Calculations on BaCdGaGe2 (I-4m2) with r2SCAN yield a density of 6.337 g/cm³, a mean distance to the nearest neighbour of 2.837 Å, a lattice constant a of 4.835 Å, a lattice constant c of 10.42 Å and a mean distance from the Cd site to its 4 nearest neighbours of 2.757 Å.

Calculations on ordered Cd0.75Zn0.25O (P-43m) (+0.5% biaxial strain in the (110) plane) with HSE06 yield a density of 6.387 g/cm³, a mean distance to the nearest neighbour of 2.073 Å, a shortest distance from O to its first shell of neighbours of 1.999 Å, a longest distance from O to its first shell of neighbours of 2.197 Å and a strain normal to the (110) plane of -0.566 %.

With r2SCAN, we obtain for SnSi4C5 (Imm2) a density of 4.274 g/cm³, a mean distance to the nearest neighbour of 1.904 Å, a lattice constant a of 3.166 Å, a lattice constant b of 15.91 Å, a lattice constant c of 4.490 Å and a mean distance from C to its 4 nearest neighbours of 1.949 Å.

With r2SCAN, we obtain for Mg6SnPbNF (F-43m) a density of 4.779 g/cm³, a mean distance to the nearest neighbour of 2.345 Å, a lattice constant a of 8.885 Å and a mean distance from the Mg site to its 2 nearest neighbours of 2.221 Å.

Calculations on Ca2AgAu3In2 (P-4m2) with r2SCAN yield a density of 9.828 g/cm³, a mean distance to the nearest neighbour of 3.009 Å, a lattice constant a of 4.936 Å, a lattice constant c of 6.994 Å, a mean distance from Ag to its 8 nearest neighbours of 3.032 Å and a mean distance from Au to its 8 nearest neighbours of 3.022 Å.

Calculations on RhPt3 (Pm-3m) with r2SCAN (remark: doubtful) yield a density of 19.18 g/cm³.

Calculations on BePbZn2S4 (I-42m) with HSE06 yield a density of 4.692 g/cm³, a mean distance to the nearest neighbour of 2.270 Å, a lattice constant a of 5.811 Å, a lattice constant c of 9.959 Å and a mean distance from the Pb site to its 4 nearest neighbours of 2.808 Å.

Calculations on Nb3ZrS5Te3 (P3m1) with r²SCAN+D3(BJ) yield a density of 5.562 g/cm³, a mean distance to the nearest neighbour of 2.579 Å, a lattice constant a of 3.542 Å, a lattice constant c of 25.08 Å and a mean distance from the Nb site to its first shell of neighbours of 2.491 Å.

With r2SCAN, we obtain for BaTiO3 (P21/m) a density of 4.356 g/cm³, a mean distance to the nearest neighbour of 1.976 Å, a lattice constant a of 6.158 Å, a lattice constant b of 4.037 Å, a lattice constant c of 7.747 Å and a β of the conventional cell of 112.6 °. In experiments on BaTiO3 (perovskite, P4mm), the density is 6 g/cm³ (approximate).

With r2SCAN, we obtain for LiAl2S3I (Cm) a density of 2.829 g/cm³, a mean distance to the nearest neighbour of 2.323 Å, a lattice constant a of 12.68 Å, a lattice constant b of 3.737 Å, a lattice constant c of 7.111 Å and a β of the conventional cell of 98.18 °.

Calculations on Hf3Sb (Pm-3m) with r2SCAN yield a density of 12.77 g/cm³, a mean distance to the nearest neighbour of 3.114 Å, a lattice constant a of 4.404 Å and a mean distance from the Hf site to its 12 nearest neighbours of 3.114 Å. Measurements on Hf3Sb (Fe3P type, I-4) find a density of 12.37 g/cm³ (X-ray density, X-ray powder diffraction).

Calculations on TaTiC2 (Pmmn) with r2SCAN yield a density of 9.856 g/cm³, a mean distance to the nearest neighbour of 2.185 Å, a lattice constant a of 3.113 Å, a lattice constant b of 4.405 Å, a lattice constant c of 6.213 Å and a mean distance from the Ta site to its 6 nearest neighbours of 2.208 Å.

With r2SCAN, we obtain for Y2Ir6B (Fm-3m) a density of 16.15 g/cm³, a mean distance to the nearest neighbour of 2.295 Å, a lattice constant a of 8.203 Å and a mean distance from the Ir site to its first shell of neighbours of 2.121 Å.

Calculations on Ga5NP4 (Imm2) with r2SCAN yield a density of 4.438 g/cm³, a mean distance to the nearest neighbour of 2.203 Å, a lattice constant a of 3.727 Å, a lattice constant b of 18.71 Å, a lattice constant c of 5.221 Å and a mean distance from the Ga site to its first shell of neighbours of 2.238 Å.

Calculations on GaPSSe3 (P1) with PBEsol yield a density of 4.161 g/cm³, a mean distance to the nearest neighbour of 2.183 Å, a lattice constant a of 5.634 Å, a lattice constant b of 5.719 Å, a lattice constant c of 6.044 Å and a mean distance from the P site to its 4 nearest neighbours of 2.181 Å.

With r2SCAN, we obtain for VPd2Al (Fm-3m) (remark: not the ground state) a density of 8.241 g/cm³, a mean distance to the nearest neighbour of 2.670 Å, a lattice constant a of 6.165 Å and a mean distance from the Pd site to its 8 nearest neighbours of 2.670 Å.